DFT results

| formula | symmetry | system | method | result |
|---|---|---|---|---|
| Ba4PtGa4 | P42/nmc | - | r²SCAN | interband ε2 (3 eV) 11; interband ε2 (5 eV) 3.8 |
| La2MnVO6 | P21/c | - | r²SCAN+U shifted to the HSE06 gap | computed onset above band gap 0.06 eV; onset of direct absorption at 10 per μm 1.99 eV; direct absorption at 589 nm 17 per μm; efficiency of an ideal solar cell 0.5 μm thick by direct absorption 25.4 % |
| NbNi6Zn | P4/mmm | - | r²SCAN | plasma frequency 2.66 eV; rms Fermi velocity 2.40 ×10⁵ m/s; resistivity times mean free path 21.7 ×10⁻¹⁶ Ω m²; lowest plasma frequency 2.19 eV; highest plasma frequency 2.87 eV; resistivity times mean free path along best axis 20.2 ×10⁻¹⁶ Ω m² |
| Ag6Zn6Ga | P6/mmm | - | r²SCAN | mean Bader basin volume (Ag) 18.5 Å³; mean Bader basin volume (Zn) 13.5 Å³; mean Bader basin volume (Ga) 18.9 Å³ |
| Sr3EuCl8 | I4/mmm | - | r²SCAN+rVV10 | bulk over shear modulus 2.54; longitudinal sound speed 4.20 km/s; transverse sound speed 2.14 km/s; mean sound speed 2.39 km/s; Debye temperature 235 K; minimum lattice thermal conductivity 0.51 W/(m K) |
| CoRh2Ge4 | C2/m | - | r²SCAN | formation energy -0.28 eV per atom |
| UP2O8Cl | C2/m | - | r²SCAN | electron density of states mass 7.2 m_e; effective density of conduction states at 300 K 4.9e+20 per cm³; distance to the next conduction band of its spin 0.04 eV; hole density of states mass 25 m_e; effective density of valence states at 300 K 3.2e+21 per cm³; distance to the next valence band of its spin 0.01 eV |
| Ag4AlF7 | C2/m | - | HSE | computed least direct gap 2.52 eV; computed band gap with spin-orbit coupling 2.46 eV |
| VSbSe3 | Pnma | - | r²SCAN+rVV10 | electrons per atom (filled shells, V 3d) 3.7; band centre from the valence band top (filled shells, V 3d) -1.70 eV; electrons per atom (filled shells, Sb 5s) 1.9; band centre from the valence band top (filled shells, Sb 5s) -8.93 eV; electrons per atom (filled shells, Sb 5p) 2.5; electrons per atom (filled shells, Se 4p) 4.5 |
| TiRhZn2 | Pmmn | - | r²SCAN | interband ε2 (3 eV) 15; interband ε2 (5 eV) 8.3 |
| CoRe2O8·4H2O | P-1 | - | r²SCAN+U+rVV10 | quadrupole coupling size (Re) 193 MHz; highest NQR line (Re) 51.2 MHz |
| SnGe2O6 | C2/c | recoil-free γ-ray resonance absorption by tin-119 | r²SCAN | isomer shift against CaSnO3 or SnO2 (Sn) 0.02 mm/s; quadrupole splitting (Sn) 0.55 mm/s; field gradient Vzz (Sn) -6.35 ×10²¹ V/m²; field gradient's asymmetry (Sn) 0.54 |
| Y2AuGe3 | Fmmm | - | r²SCAN | interband ε2 (3 eV) 13; interband ε2 (5 eV) 7.6 |
| Bi7Ta3O18 | P1 | - | r²SCAN | elastic constant (C44) 44.0 GPa; elastic constant (C55) 30.3 GPa; elastic constant (C66) 63.4 GPa; elastic constant (C14) 0.7 GPa; elastic constant (C15) 15.0 GPa; elastic constant (C16) 0.1 GPa |
| Mg5CoO6 | C2/m | - | r²SCAN+U | gap slope with pressure -7.0 meV/GPa; computed gap slope with log volume 1.20 eV; computed least direct gap slope with log volume 1.16 eV; log moment slope with log volume 0.00; hydrostatic bulk modulus 171 GPa |
| La8ZnBi5 | I-4 | - | r²SCAN+rVV10 | elastic constant (C16) 0.2 GPa |
| La2VIr3P4 | P-4m2 | - | r²SCAN | plasma frequency 3.19 eV; rms Fermi velocity 4.33 ×10⁵ m/s; resistivity times mean free path 22.0 ×10⁻¹⁶ Ω m²; lowest plasma frequency 1.61 eV; highest plasma frequency 3.74 eV; resistivity times mean free path along best axis 16.3 ×10⁻¹⁶ Ω m² |
| ordered CaSe0.5S0.5 | R-3m | - | r²SCAN shifted to the HSE06 gap | onset of direct absorption at 1 per μm 3.97 eV; computed onset above band gap 0.89 eV; onset of direct absorption at 10 per μm 4.16 eV; direct absorption at 589 nm 0.00 per μm; efficiency of an ideal solar cell 0.5 μm thick by direct absorption 0.0 % |
| Mn2Rh6B | Fm-3m | - | r²SCAN | elastic constant (C11) 324 GPa; elastic constant (C12) 160 GPa; elastic constant (C44) 103 GPa |
| K3Sc2RhO6 | C2/m | - | r²SCAN | mean electron effective mass 5.00 electron masses |
| C20H18N8NiS4 | P-1 | - | r²SCAN+rVV10 | electron density of states mass 9.0 m_e; effective density of conduction states at 300 K 6.8e+20 per cm³; distance to the next conduction band 0.10 eV; hole mass 10 m_e; hole density of states mass 11 m_e; effective density of valence states at 300 K 9.8e+20 per cm³ |
| WNiRh | Imm2 | - | r²SCAN | elastic constant (C11) 486 GPa; elastic constant (C12) 251 GPa; elastic constant (C13) 133 GPa; elastic constant (C22) 372 GPa; elastic constant (C23) 254 GPa; elastic constant (C33) 501 GPa |
| Y8BiSb5 | I-4 | - | r²SCAN+rVV10 | volume 28.0 Å³ per atom |
| GaSbTe3 | P21/m | - | HSE | computed band gap 0.52 eV |
| Li3Co9O16 | P1 | - | r²SCAN+U | electron mass (at 4° from the normal to the bc plane) 13 m_e; electron mass (at 3° from c) 43 m_e |
| Y2Au3InAl4 | P-4m2 | - | r²SCAN | states at the Fermi level 0.31 per eV per atom |
| Li2HgBr4 | I-4 | - | r²SCAN+rVV10 | hole mass (in the ab plane) 1.6 m_e; hole mass (along c) 1.8 m_e |
| HfPdAgZn | F-43m | - | r²SCAN | permittivity at 633 nm (ε1) -4.7; permittivity at 633 nm (ε2) 7.1 |
| Ba3AgRu2O9 | P-3m1 | - | r²SCAN | states at the Fermi level 0.50 per eV per atom |
| VTc2O9 | Cmc21 | - | r²SCAN+rVV10 | hole mass (along a) 6.9 m_e |
| MnIn2CrO6 | P1 | - | r²SCAN+U | elastic constant (C45) -4.4 GPa; elastic constant (C46) -5.5 GPa; elastic constant (C56) -7.1 GPa |
| LaUBe26 | F432 | - | r²SCAN | permittivity at 633 nm (ε1) 2.6; permittivity at 633 nm (ε2) 16 |